Simulation summary

Calculations on MnCs3Br7 (space group #127) with r2SCAN+U+rVV10 yield a calculated E_g (direct) of 0.53 eV.
Calculations on PuFeK2O6 (space group #225) with r2SCAN+U yield a 300 K effective density of valence-band states N_V of 6.4e+20 per cm³, an energy offset ΔE to the next same-spin valence band of 0.00 eV and an absolute energy difference between the majority- and minority-spin VBMs of 0.11 eV.
With r²SCAN, we obtain for Cu2ZrTeS2 (space group C2/m) an average Bader volume per Cu atom of 13.9 Å^3, an average Bader volume per Zr atom of 13.7 Å^3, an average Bader volume per Te atom of 33.8 Å^3 and an average Bader volume per S atom of 29.2 Å^3.
With r²SCAN, we obtain for Ce3CaP4 (space group #65) a mean imaginary part of the interband dielectric function from 800 to 2500 nm of 5.7.